an oxygen vacancy with H added, close to the interface between Al2O3 and As-terminated In0.5Ga0.5As(001) (2.8 Å inside the amorphous Al2O3 layer from interface 1, the top As-terminated (001) In0.5Ga0.5As face) was studied in TASK (remark: one site in one model; shallow levels aren't counted; includes a wider rearrangement of the stack), where its lowest-energy charge state with the Fermi level at the In0.5Ga0.5As valence band edge equals 1 e and its stable charge q at the In0.5Ga0.5As conduction-band edge Fermi level position equals -1 e.

a Si vacancy near the interface of nitrided SiO2 on Si(110) (2.7 Å inside the Si as measured from interface 1, site with 4 bonds to Si, E_F = 0 (VBM of Si), relative to elemental Si) was studied in hybrid DFT (HSE06) (remark: one site in one model; a nearby site is lower; a lower state of another sort isn't counted; not checked against measurements), where its defect formation energy in charge state -2 equals 5.48 eV.

The reaction Al-O + H2 → Al-H + H-O of one molecule with one Al-O bond in amorphous Al3O3N (at one 1.79 Å bond picked as typical, with the attacked Al bonded to 2 O and 2 N, and the leaving O to 3 Al at angles of 119° and 139° to the bond) was studied in r²SCAN+rVV10 (remark: this method missed its lab check on reaction energies; a learned potential made the glass; other bonds change too; the search is unsure in glasses with a metal; the attacked bond doesn't fully break), where its energy of the product minus that of the free molecule plus the empty glass equals 2.23 eV.

a homoepitaxial Nb adatom on Nb(100) was studied in transition-state theory on RPBE with r²SCAN+rVV10's prefactor (remark: the same calculation in r2SCAN+rVV10 missed its lab check on barriers), where its adatom hop rate per path along the easy diffusion direction at 25 °C equals 0.020 s⁻¹, its adatom hop rate per path along the easy diffusion direction at 100 °C equals 15 s⁻¹, its adatom hop rate per path along the easy diffusion direction at 250 °C equals 28000 s⁻¹ and its adatom hop rate per path along the easy diffusion direction at 400 °C equals 1.9e+06 s⁻¹.